Simulation summary

LAK on r2SCAN geometries predicts that an H atom (neighbours Ga at 1.62 Å (which has 3 O), In at 2.10 Å (4 O); nearest O at 2.60 and 2.69 Å) at an O vacancy holding one H (charge 0; as H on metal; the missing O was bonded to 2 In and 1 Ga; nearest metals In at 1.9 Å, Ga at 2.0 Å, In at 2.2 Å, Zn at 3.9 Å and Zn at 3.9 Å) in amorphous InGaZnO4 of low density (5.53 g/cm³) (remark: a learned potential made the glass; this form is never the stable one in HSE06) has an atomic s spin population ρ<sub>s</sub> in the PAW sphere of 0.021 electrons.